DFT results

Formula & Space group & System & Functional & Result \\
\hline
α-NaFeO2-type SrHfN2 & R-3m & Eu on Sr's site, in the growth that favours it most & r2SCAN with HSE06 band edges & formation energy E_f of the defect with charge +2 for a Fermi level at the top of the valence band -0.22 eV; formation energy E_f of the defect with charge +1 for a Fermi level at the top of the valence band -0.61 eV; formation energy E_f of the defect with charge 0 for a Fermi level at the top of the valence band 0.24 eV \\
orthorhombic HfTi₅Pd₆ & Cmmm, #65 & - & r²SCAN & paramagnetic Curie–Weiss temperature 203 K \\
monoclinic Nd₂NiMnO₆ & P2₁/c, #14 & - & r²SCAN & Curie temperature excluding 4f moments 149 K; mean-field transition temperature T_MF without 4f moments 245 K; Curie-Weiss temperature Θ_CW (4f moments not included) 222 K; magnon bandwidth 132 meV; spin wave stiffness D 61 meV Å²; exchange stiffness coefficient 1.1 pJ/m \\
tetragonal MnCoRh₄Ga₂ & P4/mmm, #123 & - & r²SCAN & 4s orbital population per Ga atom (occupied states) 1.2; occupied Ga 4s band centre relative to E_F -7.40 eV; 4p orbital population per Ga atom (occupied states) 2.3; occupied Ga 4p band centre relative to E_F -3.98 eV \\